{"formula": "amorphous InGaZnO4 with a low mass density of 5.24 g cm⁻³", "case": "O atom (bonded to 3 In and 1 Zn; 3.85 Å from the defect) at an O vacancy (charge 0; the missing O was bonded to 2 In, 1 Ga and 1 Zn; nearest metals Ga at 1.6 Å, Zn at 1.7 Å, In at 2.5 Å, In at 3.2 Å and Ga at 3.8 Å)", "xc": "r²SCAN", "remark": "not checked against measurements; a learned potential made the glass; with the core hole its sign may differ", "O 1s binding energy shift in the initial-state approximation, relative to the O mean in the pristine film [eV]": 0.14, "O 1s BE shift (initial state only, same atom, defective minus pristine) [eV]": -0.09}
{"formula": "a-InGaZnO (In:Ga:Zn = 1:1:4)", "case": "O atom (of a hydroxyl; neighbours Zn at 2.02 Å (which has 4 O), In at 2.10 Å (4 O), Zn at 2.34 Å (5 O); H at 1.009 Å; 1.01 Å from the defect) at interstitial H (charge -1; as a hydroxyl; nearest metals In at 2.5 Å, Zn at 2.7 Å, Zn at 2.7 Å, Zn at 2.7 Å and Zn at 2.7 Å)", "xc": "r²SCAN", "remark": "not checked against measurements; a learned potential made the glass; metals trap two of the electrons, and in HSE06 such forms are almost never as stable as charge +1; includes a lasting rearrangement of the glass; without the cell's charged background, about 0.2 eV higher per unit of positive charge; with the core hole its sign may differ", "O 1s binding energy shift in the initial-state approximation, relative to the O mean in the pristine film [eV]": -0.14, "O 1s BE shift (initial state only, same atom, defective minus pristine) [eV]": -0.28}
{"formula": "amorphous In-Ga mixed oxide with a molar In-to-Ga ratio of 1:1", "case": "O atom (bonded to 3 In and 1 Ga; 2.91 Å from the defect) at an O vacancy holding two H (charge 0; as two H on metals; the missing O was bonded to 1 In and 2 Ga; nearest metals Ga at 1.8 Å, In at 2.1 Å, Ga at 2.9 Å, Ga at 3.0 Å and Ga at 3.3 Å)", "xc": "r²SCAN", "remark": "not checked against measurements; a learned potential made the glass; includes a lasting rearrangement of the glass; with the core hole its sign may differ", "O 1s binding energy shift in the initial-state approximation, relative to the O mean in the pristine film [eV]": 0.41, "O 1s BE shift (initial state only, same atom, defective minus pristine) [eV]": 0.02}
{"formula": "amorphous In-Zn oxide (In:Zn = 1:3)", "case": "O atom (bonded to 2 In and 2 Zn; 3.15 Å from the defect) at interstitial H (charge -1; as H on metal; nearest metals Zn at 1.7 Å, Zn at 1.7 Å, In at 2.6 Å, Zn at 2.8 Å and Zn at 3.0 Å)", "xc": "r²SCAN", "remark": "not checked against measurements; a learned potential made the glass; usually not the lowest form at this charge; includes a lasting rearrangement of the glass; without the cell's charged background, about 0.2 eV higher per unit of positive charge; with the core hole its sign may differ", "O 1s binding energy shift in the initial-state approximation, relative to the O mean in the pristine film [eV]": -0.24, "O 1s BE shift (initial state only, same atom, defective minus pristine) [eV]": 0.05}
{"formula": "amorphous In-Zn mixed oxide with a molar In-to-Zn ratio of 1:5", "case": "O atom (bonded to 4 Zn; 3.89 Å from the defect) at interstitial H (charge -1; as H on metal; nearest metals Zn at 1.6 Å, Zn at 1.7 Å, Zn at 2.7 Å, Zn at 2.7 Å and Zn at 2.8 Å)", "xc": "r²SCAN", "remark": "not checked against measurements; a learned potential made the glass; usually not the lowest form at this charge; without the cell's charged background, about 0.2 eV higher per unit of positive charge; with the core hole its sign may differ", "O 1s binding energy shift in the initial-state approximation, relative to the O mean in the pristine film [eV]": -0.17, "O 1s BE shift (initial state only, same atom, defective minus pristine) [eV]": 0.04}
{"formula": "a-InGaZnO (In:Ga:Zn = 5:1:3)", "case": "O atom (bonded to 2 In and 1 Zn; 3.32 Å from the defect) at an O vacancy (charge +2; the missing O was bonded to 1 Ga and 2 Zn; nearest metals Zn at 2.4 Å, Ga at 2.5 Å, Zn at 2.7 Å, Zn at 3.0 Å and Zn at 3.4 Å)", "xc": "r²SCAN", "remark": "not checked against measurements; a learned potential made the glass; includes a lasting rearrangement of the glass; without the cell's charged background, about 0.2 eV higher per unit of positive charge; with the core hole its sign may differ", "O 1s binding energy shift in the initial-state approximation, relative to the O mean in the pristine film [eV]": -0.26, "O 1s BE shift (initial state only, same atom, defective minus pristine) [eV]": 0.03}
{"formula": "amorphous In-Ga oxide (In:Ga = 3:1)", "case": "O atom (bonded to 4 In; 2.83 Å from the defect) at an O vacancy holding two H (charge 0; as two H on metals; the missing O was bonded to 3 In; nearest metals In at 1.9 Å, In at 2.1 Å, In at 2.1 Å, In at 3.7 Å and In at 3.7 Å)", "xc": "r²SCAN", "remark": "not checked against measurements; a learned potential made the glass; with the core hole its sign may differ", "O 1s binding energy shift in the initial-state approximation, relative to the O mean in the pristine film [eV]": -0.02, "O 1s BE shift (initial state only, same atom, defective minus pristine) [eV]": 0.12}
{"formula": "In2O3 (amorphous)", "case": "O atom (bonded to 4 In; 3.68 Å from the defect) at interstitial H (charge +1; as a hydroxyl; nearest metals In at 2.9 Å, In at 2.9 Å, In at 2.9 Å, In at 3.1 Å and In at 3.1 Å)", "xc": "r²SCAN", "remark": "not checked against measurements; a learned potential made the glass; without the cell's charged background, about 0.2 eV higher per unit of positive charge; with the core hole its sign may differ", "O 1s binding energy shift in the initial-state approximation, relative to the O mean in the pristine film [eV]": 0.35, "O 1s BE shift (initial state only, same atom, defective minus pristine) [eV]": 0.20}
{"formula": "a-InGaZnO (In:Ga:Zn = 2:3:1)", "case": "O atom (neighbours Ga at 1.84 Å (which has 4 O), Ga at 1.86 Å (5 O), Zn at 1.92 Å (5 O)), quenched sample no. 2, free of defects", "xc": "r²SCAN", "remark": "not checked against measurements; a learned potential made the glass", "O 1s binding energy shift in the initial-state approximation, relative to the O mean in the pristine film [eV]": -0.36}
{"formula": "amorphous In-Zn mixed oxide with a molar In-to-Zn ratio of 5:1", "case": "O atom (bonded to 3 In and 1 Zn; 2.75 Å from the defect) at interstitial H (charge -1; as H on metal; nearest metals In at 1.9 Å, In at 1.9 Å, In at 2.1 Å, In at 3.0 Å and In at 3.2 Å)", "xc": "r²SCAN", "remark": "not checked against measurements; a learned potential made the glass; usually not the lowest form at this charge; without the cell's charged background, about 0.2 eV higher per unit of positive charge; with the core hole its sign may differ", "O 1s binding energy shift in the initial-state approximation, relative to the O mean in the pristine film [eV]": -0.05, "O 1s BE shift (initial state only, same atom, defective minus pristine) [eV]": -0.02}
{"formula": "amorphous In-Ga mixed oxide with a molar In-to-Ga ratio of 2:1", "case": "O atom (bonded to 4 In; 3.08 Å from the defect) at an O vacancy holding one H (charge +1; as H on metal; the missing O was bonded to 2 In and 1 Ga; nearest metals In at 1.9 Å, In at 2.1 Å, Ga at 2.6 Å, Ga at 3.1 Å and Ga at 3.3 Å)", "xc": "r²SCAN", "remark": "not checked against measurements; a learned potential made the glass; without the cell's charged background, about 0.2 eV higher per unit of positive charge; with the core hole its sign may differ", "O 1s binding energy shift in the initial-state approximation, relative to the O mean in the pristine film [eV]": -0.16, "O 1s BE shift (initial state only, same atom, defective minus pristine) [eV]": -0.09}
{"formula": "a-InGaZnO (In:Ga:Zn = 10:1:1)", "case": "O atom (bonded to 4 In; 2.69 Å from the defect) at interstitial H (charge -1; as H on metal; nearest metals In at 1.8 Å, In at 2.7 Å, In at 2.7 Å, In at 3.1 Å and In at 3.1 Å)", "xc": "r²SCAN", "remark": "not checked against measurements; a learned potential made the glass; usually not the lowest form at this charge; without the cell's charged background, about 0.2 eV higher per unit of positive charge; with the core hole its sign may differ", "O 1s binding energy shift in the initial-state approximation, relative to the O mean in the pristine film [eV]": 0.25, "O 1s BE shift (initial state only, same atom, defective minus pristine) [eV]": -0.01}
{"formula": "amorphous In-Ga mixed oxide with a molar In-to-Ga ratio of 1:5", "case": "O atom (bonded to 2 In and 2 Ga; 2.50 Å from the defect) at an O vacancy holding one H (charge +1; as H on metal; the missing O was bonded to 1 In and 3 Ga; nearest metals Ga at 2.0 Å, In at 2.3 Å, Ga at 2.4 Å, Ga at 2.9 Å and In at 3.6 Å)", "xc": "r²SCAN", "remark": "not checked against measurements; a learned potential made the glass; without the cell's charged background, about 0.2 eV higher per unit of positive charge; with the core hole its sign may differ", "O 1s binding energy shift in the initial-state approximation, relative to the O mean in the pristine film [eV]": 0.59, "O 1s BE shift (initial state only, same atom, defective minus pristine) [eV]": 0.18}
{"formula": "a-InGaZnO (In:Ga:Zn = 2:1:1)", "case": "O atom (bonded to 2 In, 1 Ga and 1 Zn; 3.98 Å from the defect) at interstitial H (charge -1; as a hydroxyl; nearest metals In at 2.5 Å, Zn at 2.6 Å, Ga at 2.6 Å, In at 2.6 Å and In at 3.0 Å)", "xc": "r²SCAN", "remark": "not checked against measurements; a learned potential made the glass; it may ionize in a larger cell; metals trap two of the electrons, and in HSE06 such forms are almost never as stable as charge +1; includes a lasting rearrangement of the glass; without the cell's charged background, about 0.2 eV higher per unit of positive charge; with the core hole its sign may differ", "O 1s binding energy shift in the initial-state approximation, relative to the O mean in the pristine film [eV]": -0.03, "O 1s BE shift (initial state only, same atom, defective minus pristine) [eV]": -0.09}
{"formula": "a-InGaZnO (In:Ga:Zn = 4:2:3)", "case": "O atom (bonded to 1 In and 2 Ga; to 2 In and 2 Ga without the defect; 3.33 Å from the defect) at an O vacancy (charge +2; the missing O was bonded to 2 In and 1 Ga; nearest metals In at 2.3 Å, In at 2.3 Å, Ga at 2.4 Å, Zn at 2.6 Å and Zn at 3.4 Å)", "xc": "r²SCAN", "remark": "not checked against measurements; a learned potential made the glass; without the cell's charged background, about 0.2 eV higher per unit of positive charge; with the core hole its sign may differ", "O 1s binding energy shift in the initial-state approximation, relative to the O mean in the pristine film [eV]": 0.29, "O 1s BE shift (initial state only, same atom, defective minus pristine) [eV]": -0.32}
{"formula": "a-InGaZnO (In:Ga:Zn = 3:1:1)", "case": "O atom (bonded to 4 In; 3.74 Å from the defect) at interstitial H (charge +1; as a hydroxyl; nearest metals Zn at 2.4 Å, Zn at 2.4 Å, In at 2.6 Å, Zn at 2.8 Å and Zn at 2.9 Å)", "xc": "r²SCAN", "remark": "not checked against measurements; a learned potential made the glass; without the cell's charged background, about 0.2 eV higher per unit of positive charge; with the core hole its sign may differ", "O 1s binding energy shift in the initial-state approximation, relative to the O mean in the pristine film [eV]": 0.44, "O 1s BE shift (initial state only, same atom, defective minus pristine) [eV]": 0.08}